{"compound": "V3IrN", "space_group": "Cmcm", "method": "r2SCAN", "calculated band gap with spin-orbit coupling [eV]": 0.00}
{"compound": "MoNb2Hf", "space_group": "P4/mmm, no. 123", "method": "r2SCAN", "calculated band gap with spin-orbit coupling [eV]": 0.00}